AgCuS4 (P2/m, No. 10) by r2SCAN+rVV10 -> ΔE_f -0.1 eV atom⁻¹
Ba2PbWO6 (P2_1/c, No. 14) by HSE06 -> theoretical electronic band gap 3.0 eV
silicon dioxide (I4/mcm, No. 140) by HSE06 -> theoretical electronic band gap 6.8 eV; vs lab value: SiO2 (α-quartz, P3121): band gap 8.9 eV
Pd3Sb (Fm-3m, No. 225) by the RPA on formation and cohesion (on PBEsol's orbitals) -> random-phase-approximation (RPA) formation energy -0.42 eV atom⁻¹, RPA atomization energy per atom 3.74 eV atom⁻¹